Within r²SCAN+rVV10 shifted to the HSE06 gap, KAsSeS in Cc is found to have a calculated optical absorption onset relative to E$_g$ of 0.01 eV, a direct absorption onset at α = 10 μm⁻¹ of 2.67 eV, a direct optical absorption coefficient α at λ = 589 nm of 0.00 per μm and an ideal PCE at 0.5 μm absorber thickness (direct transitions only) of 16.1 %. Within r²SCAN shifted to the HSE06 gap, PrBiCu$_2$O$_2$S$_2$ in P4mm (remark: 4f levels left out) is found to have a calculated optical absorption onset relative to E$_g$ of 0.04 eV, a direct absorption onset at α = 10 μm⁻¹ of 2.85 eV, a direct optical absorption coefficient α at λ = 589 nm of 2.8 per μm and an ideal PCE at 0.5 μm absorber thickness (direct transitions only) of 28.8 %. Cs$_2$PaS$_3$ in C2/m was studied in r²SCAN+rVV10 shifted to the HSE06 gap, where its calculated optical absorption onset relative to E$_g$ equals 0.33 eV, its direct absorption onset at α = 10 μm⁻¹ equals 4.64 eV, its direct optical absorption coefficient α at λ = 589 nm equals 0.00 per μm and its ideal PCE at 0.5 μm absorber thickness (direct transitions only) equals 7.8 %. CuMn$_3$Cl$_8$ in C2/m was studied in r²SCAN+U+rVV10 shifted to the HSE06 gap, where its calculated optical absorption onset relative to E$_g$ equals 0.31 eV, its direct absorption onset at α = 10 μm⁻¹ equals 3.55 eV, its direct optical absorption coefficient α at λ = 589 nm equals 3.0 per μm and its ideal PCE at 0.5 μm absorber thickness (direct transitions only) equals 17.5 %.